1. Ag2AsS3 [Imm2]: DFT-PBEsol longest As–X distance (X = first-shell neighbor) 2.376 Å
2. B4N2AsP [Pm], at p = 3 GPa: DFT-r2SCAN longest As–X distance (X = first-shell neighbor) 2.022 Å, (V − V_0)/V_0 -1.370 %
3. Mg2AsP7 [P1], (001) plane strained biaxially by -1%: DFT-HSE06 longest As–X distance (X = first-shell neighbor) 2.292 Å, strain component in the direction normal to (001) 0.576 %
4. InAl2As3 [Imm2], at p = 2 GPa: DFT-r2SCAN longest As–X distance (X = first-shell neighbor) 2.621 Å, (V − V_0)/V_0 -2.665 %